DFT results

[transition-state theory on optB88-vdW//r2SCAN+rVV10] amorphous SiO₂ with 4.1 OH/nm², MoO2Cl2 adsorbed on a full inhibitor layer of CF3COOH (bound by CF3COOH + OH* → C2O2F3* + H2O; 3.4 per nm²), less one molecule per cell,, lateral cell area 1.45 nm², under 10 Pa of gas (remark: not checked against measurements; one patch of a glass that a learned potential made; the slab has a lower form; with estimated vibrations): lg θ_eq for molecular adsorption at 400 °C, with no reactions considered = -7.4
[transition-state theory on optB88-vdW//r2SCAN+rVV10] a-Si₃N₄ surface bearing 4.3 NH₂ groups and 4.3 NH groups per nm², WOCl4 adsorbed, lateral cell area 1.16 nm², under 10 Pa of gas (remark: not checked against measurements; includes a surface proton's move; one patch of a glass that a learned potential made; the slab has a lower form): lg θ_eq for molecular adsorption at 250 °C, with no reactions considered = 0.0
[transition-state theory on r2SCAN+rVV10] bare (110) face of tungsten, tricarbonyl(trimethylenemethane)ruthenium adsorbed on a full inhibitor layer of butanal (bound by butanal → C4H7O* + ½ H2; 4.0 per nm²), lateral cell area 1.48 nm², under 10 Pa of gas (remark: not checked against measurements; with estimated vibrations): lg θ_eq for molecular adsorption at 250 °C, with no reactions considered = -10.2
[transition-state theory on rev-vdW-DF2//r2SCAN+rVV10] ruthenium (0001) surface with an ordered (2×2) oxygen adlayer in hcp hollows at 1/4 monolayer coverage, H2 adsorbed, lateral cell area 1.01 nm², under 10 Pa of gas (remark: not checked against measurements): lg θ_eq for molecular adsorption at 250 °C, with no reactions considered = -5.1
[transition-state theory on rev-vdW-DF2//r2SCAN+rVV10] amorphous Al₂O₃ with 7.2 OH/nm², isopropoxodimethylaluminium adsorbed on a full inhibitor layer of acetic acid (bound by AcOH + OH* → C2H3O2* + H2O; 5.4 per nm²), lateral cell area 1.11 nm², under 10 Pa of gas (remark: not checked against measurements; one patch of a glass that a learned potential made; the reference layer relaxed to a lower form; the slab has a lower form; with estimated vibrations): lg θ_eq for molecular adsorption at 250 °C, with no reactions considered = -6.9